MoO₂Cl₂(ads) → MoO₂Cl(ads) + Cl(ads) on Mo₃Si(110) (Si termination, Si precoverage 8.9 nm⁻²), A = 1.35 nm² by harmonic transition-state theory on RPBE//rev-vdW-DF2 (remark: an adsorbed state may be short-lived; no saddle, as the path falls straight to the products; may be too fast, as any rise to the separated fragments isn't counted) → log10 of the forward rate constant in s⁻¹ (200 °C) 10.6, log10 of the forward rate constant in s⁻¹ (300 °C) 10.9, log10 of the forward rate constant in s⁻¹ (400 °C) 11.1